First-principles data

Within ωB97M-V//ωB97X-D3(BJ), the gas-phase dissociation Ge(OMe)3⁺ → Ge(OMe)2 + OCH3⁺ (rearranged) (remark: not checked against measurements) is found to have a 0 K dissociation energy of 1.48 eV. gaseous Si(tBu)F2 (name: (tert-butyl)difluorosilicon) was studied in binary-encounter-Bethe (BEB) theory on Hartree-Fock orbitals with an ωB97M-V threshold (remark: not checked against measurements), where its maximum total electron-impact ionization cross section equals 14.4 Å² and its position of the maximum in the electron ionisation cross-section equals 83 eV. SiH2I2 adsorbed on Si-terminated PtSi(011) (axes b < a < c) precovered with 3.8 CH2CHCH2 per nm² (1.58 nm² cell) was studied in r²SCAN+rVV10//rev-vdW-DF2 (remark: the same calculation in rev-vdW-DF2 missed its lab check on clean surfaces), where its ΔE_ads (negative for stable adsorption) equals -0.58 eV. The initial uptake of tetrakis(dimethylamido)hafnium after the inhibitor bis(dimethylamino)dimethylsilane (100 Pa; a full layer wherever it stays) on a-WO3 (4.1 OH/nm², model of W native oxide) vs. a-HfO2 (6.7 OH/nm²) (under 10 Pa of precursor) was studied in transition-state theory on HSE06-D3(BJ)//r²SCAN+rVV10 (no better than guessing on published processes) (remark: r2SCAN+rVV10 missed its lab check on sticking probabilities; first steps on ideal surfaces, not a film's selectivity; one patch of a glass that a learned potential made; the limits are for a further step that takes 1 s or no time; this approach missed its lab check on selectivity; uptake on HfO2 is rough; uptake on oxidised W is rough), where its lower limit of log10 of the uptake rate on oxidized W over that on HfO2 at 150 °C equals -11.5, its lower limit of log10 of the uptake rate on oxidized W over that on HfO2 at 250 °C equals -9.0, its lower limit of log10 of the uptake rate on oxidized W over that on HfO2 at 350 °C equals -7.3, its log10 of the oxidized-W/HfO2 uptake rate ratio, upper limit, at 150 °C equals -6.5, its log10 of the oxidized-W/HfO2 uptake rate ratio, upper limit, at 250 °C equals -4.9 and its log10 of the oxidized-W/HfO2 uptake rate ratio, upper limit, at 350 °C equals -3.7. the reaction SnHI2(g) → SnI2(g) + H(g) was studied in ωB97M-V//ωB97X-D3(BJ) (remark: not checked against measurements), where its D_0 equals 1.25 eV. Within r²SCAN+rVV10, a wurtzite-phase Al0.67Sc0.33N(0001) layer between two platinum (111) contacts held at the same potential (8 cation planes thick, ordered alloy with zigzag chains of the rarer cation, fcc Pt strained to fit the film, abrupt single-domain model, with Mg in place of all the outermost cations at its top interface, polarized toward the top interface, polarity named as it started, planes counted from the interface that the polarization points away from) (remark: not checked against measurements; the film didn't stay uniform, so its phase and any polarization are only the starting ones) is found to have a mean cation Bader charge q_Bader in cation plane 1 of 2.24 e, a mean cation Bader charge q_Bader in cation plane 2 of 2.24 e, a mean cation Bader charge q_Bader in cation plane 3 of 2.24 e, a mean cation Bader charge q_Bader in cation plane 4 of 2.24 e, a mean cation Bader charge q_Bader in cation plane 5 of 2.24 e and a mean cation Bader charge q_Bader in cation plane 6 of 2.24 e. An In atom (with a share of the trapped electrons; neighbours O at 2.18, 2.19, 2.22, 2.25 and 2.48 Å; nearest metal In at 2.94 Å; 2.75 Å from the defect) at interstitial H (charge -1; as a hydroxyl; nearest metals Zn at 2.3 Å, Ga at 2.4 Å, Zn at 2.6 Å, Ga at 2.7 Å and Zn at 2.7 Å) in InGaZnO4 in the amorphous phase was studied in LAK ΔSCF on r²SCAN geometries (remark: not checked against measurements; a learned potential made the glass; the structure isn't a minimum in HSE06; it may ionize in a larger cell; metals trap two of the electrons, and in HSE06 such forms are almost never as stable as charge +1; includes a lasting rearrangement of the glass; without the cell's charged background, about 0.2 eV higher per unit of positive charge), where its In 3d BE shift vs. mean In BE of the defect-free film equals -0.62 eV. substitutional N on the O site in amorphous Ga-Zn-O (Ga:Zn = 1:1) (O site, pre-defect bonds 1.84/1.86 Å to Ga and 1.94 Å to Zn, EF = EC, vs. ½N2 and ½O2) was studied in r2SCAN (remark: a learned potential made the glass; not checked against measurements, and a related check on crystals missed; a single hole may be bound too weakly; one site in one model), where its E_f (q = 0) equals 4.43 eV.